DFT results

We ran rev-vdW-DF2 on the reaction MoOF4* → MoF4* + O* on Mo(110) precovered with 23.2 B per nm² (1.12 nm² cell) (remark: DFT didn't follow the whole path) and found that its Mo–O distance in the transition state, breaking bond is 2.85 Å, its magnitude of the TS imaginary frequency with the slab atoms held fixed is 54 cm^-1 and its net atomic Bader charges summed over the adsorbate in the transition state is -1.10 e.